r2SCAN meta-GGA run on monoclinic K₂AgAuTe₂ (potassium silver gold telluride) (C2/m) finished: average of the 2 shortest interatomic distances from the Te site = 2.623 Å